First-principles data

1. amorphous Si18Te82: r2SCAN+D3 (remark: a learned potential made the glass) E_form 0.0585 eV atom⁻¹